formula, symmetry, system, functional, result
Ta2S3, P6322, -, r2SCAN shifted to the HSE06 gap, calculated onset above band gap 0.54 eV; onset of direct absorption at 10 per μm 1.31 eV; direct absorption at 589 nm 29 per μm; efficiency of an ideal solar cell 0.5 μm thick by direct absorption 9.5 %
Sr2ScPt3Ge4, "P-4m2, #115", -, r2SCAN, reflectance (450 nm) 51 %; reflectance (550 nm) 52 %; reflectance (633 nm) 50 %; reflectance (650 nm) 51 %
Cu5AsBr12, C2/m, -, r2SCAN+U+rVV10, energy above hull 29 meV/atom; density 4.98 g/cm³
Hf5ZrCo6, "Immm, #71", -, r2SCAN, plasma frequency 4.24 eV; rms Fermi velocity 5.24 ×10⁵ m/s; resistivity times mean free path 15.2 ×10⁻¹⁶ Ω m²; lowest plasma frequency 4.21 eV; highest plasma frequency 4.28 eV; resistivity times mean free path along best axis 14.7 ×10⁻¹⁶ Ω m²
Ag6Mn3Cl14, "P3, #143", -, HSE06, calculated band gap 0.00 eV
Zr2Rh3Pt3, "Pmmm, #47", -, r2SCAN, mean interband ε2 from 800 to 2500 nm 26
RhIrZn4Ge2, "P-6m2, #187", -, r2SCAN, shear modulus 55.7 GPa; Young's modulus 148 GPa; Poisson ratio 0.33; density 9.53 g/cm³; hydrostatic bulk modulus 142 GPa; universal anisotropy index 0.89
C5H5Br3GaN, P21/c, -, r2SCAN with spin–orbit coupling, valence spin splitting 0.00 meV; valence spin splitting coefficient α 0.00 eV Å; conduction spin splitting 0.00 meV; conduction spin splitting coefficient α 0.00 eV Å
Ba3Hg10In, "Immm, #71", -, r2SCAN, shear modulus 9.8 GPa; Young's modulus 26.9 GPa; Poisson ratio 0.38; density 10.5 g/cm³; hydrostatic bulk modulus 35.7 GPa; universal anisotropy index 1.4
ZrTiGa6, P4/mmm, -, r2SCAN, wavelength (dip in reflectance) 560 nm; reflectance (dip in reflectance) 52 %
Eu3Bi4S9, "Pnma, #62", 151Eu Mössbauer spectrum, r2SCAN+rVV10, mean isomer shift against EuF3 -11.7 mm/s
Y2VGa6, P-3m1, -, r2SCAN, bulk modulus 86 GPa